r²SCAN+U gives SrUF6 in Fm-3m a spin splitting between the valence band edges of 4.12 eV and a CBM offset between the two spin channels of 0.63 eV.
r²SCAN+U predicts that CaNiCoO(PO4)2 in Pm has a spin splitting between the valence band edges of 0.20 eV and a CBM offset between the two spin channels of 0.07 eV.
r²SCAN+U predicts that trigonal LiCoScF₆ in P3̄1c, no. 163 has a spin splitting between the valence band edges of 0.81 eV and a CBM offset between the two spin channels of 1.16 eV.
r²SCAN+U+rVV10 predicts that LiIn2VCl5 in Cmc21 has a spin splitting between the valence band edges of 0.53 eV and a CBM offset between the two spin channels of 0.00 eV.